[rev-vdW-DF2] bare Mo(110), band of the O-H stretch of OH bonded to three Mo (one mode per cell) at the reacting site before the step OH* → O* + H* (earlier: OH is adsorbed alone), 1.1 nm² cell (remark: such values missed their lab check in r2SCAN+rVV10): harmonic normal-mode frequency = 3606 cm^-1
[r2SCAN ΔSCF on r2SCAN+rVV10 geometries] anatase TiO2(101) fluorinated to 5.2 terminal and 5.2 bridging F per nm², surface Ti atom (bonded to 2 F and 3 O, and to 2 O of the adsorbate; 1.0 Å below the adsorbate-free surface's top heavy atom) beside intact adsorbed acetylacetone (enol), coverage 0.86 per nm² (remark: its lab check passed, but had no case like this; a bond of the surface opens; less sure for a transition metal in a compound): Ti 2p3/2 CLS in the initial-state approximation, relative to the substrate peak = 0.60 eV
[DD-PBE0 on HSE06 geometries] Ge-I, P–Bi complex (P_{Ge}–Bi_{Ge}), at the measured lattice, charge +1, spin 1/2, about Cs symmetry, nucleus: P with 3 Ge at 2.37 to 2.38 Å and 1 Bi at 2.76 Å, part of the defect and with the most spin (remark: this charge is never the stable one): net unpaired spin inside the atomic Voronoi polyhedron = 0.188 electrons
[harmonic transition-state theory on rev-vdW-DF2] reaction AlI3* → AlI2* + I* on Al-terminated γ-TiAl(110) precovered with 17.5 F per nm², 1.37 nm² cell (remark: this method missed its lab check on clean surfaces' barriers; the surface itself rearranges; the layer rearranges into a higher form than its reference, and a lower one may exist; it may split as it lands; the layer has a lower arrangement that the search missed; the layer rearranges into a lower form than its reference; the search may have missed a lower arrangement of the layer; may include a further rebuilding of the surface; the path may rise further; only an estimate, as no saddle converged; may be too fast, as any rise to the separated fragments isn't counted): log10 k_f(200 °C) in s⁻¹ = 8.1, log10 k_f(300 °C) in s⁻¹ = 8.8, log10 k_f(400 °C) in s⁻¹ = 9.3